DFT results

Formula; Symmetry; System; Method; Result
scandium titanium oxide Sc2TiO5; Cmcm; -; HSE06; theoretical Eg 4.92 eV
Be12BC5; P-3m1; -; PBEsol; ΔHf -0.19 eV atom⁻¹
LaTe3; Cmcm; -; PBEsol; resistivity of a square wire of width 8 nm at room temperature 38.2 μΩ-cm
orthorhombic ZnGeN2; Pna21; temperature: 300; r2SCAN; phonon thermal conductivity along the c axis at room temperature from r2SCAN Boltzmann transport calculations 68.74 W m⁻¹ K⁻¹